Calculated properties

When the (201) facet of intermetallic Ti2CrRh (P4/mmm, no. 123) is calculated with r²SCAN, the γ_surf is 2.5 J/m^2. When Si3Te2Se (P-3m1) is calculated with r2SCAN+rVV10, the net spin moment is 0.0 μB per atom. When the (011) facet of Sr2P2Se6 (P2_1/c, no. 14) is calculated with r²SCAN, the γ_surf is 0.2 J/m^2. We ran HSE on Cu2FeI4 (I-42m) and found that its calculated minimum direct band gap is 2.60 eV, its crystal density is 4.97 g/cm3 and its energy above the convex hull of competing phases is 7 meV per atom. When pyrite-type manganese ditelluride (Pa-3, no. 205) is calculated with r²SCAN, the net spin moment is 0.0 μB per atom. When Sc5ZrCu4 (P4mm) is calculated with r²SCAN, the crystal density is 5.13 g/cm3, the energy above the convex hull of competing phases is 41 meV per atom, the E_coh per atom is 4.32 eV per atom and the total density of states (TDOS) at E_F is 0.70 per eV per atom. When the (11-26) facet of calcium arsenate (R-3m, no. 166) is calculated with r2SCAN+rVV10, the γ_surf is 1.0 J/m^2. We ran GGA-PBEsol on the (105) facet of intermetallic Mn2RhPb (I-4m2, no. 119) and found that its γ_surf is 1.3 J/m^2. We ran r²SCAN on the vanadium copper antimonide V2Cu3Sb4 (P6_3/mmc, no. 194) and found that its bulk modulus is 98 GPa. We ran r²SCAN on the zirconium tantalum carbide ZrTa2C2 (C2/c, no. 15) and found that its net spin moment is 0.0 μB per atom. When Co3(C2O4)(SeO3)2 (C2/m) is calculated with r2SCAN+U, the net spin moment is 0.0 μB per atom. We ran r²SCAN on the lanthanum platinum oxide La2Pt2O7 (Fd-3m, no. 227) and found that its net spin moment is 0.0 μB per atom.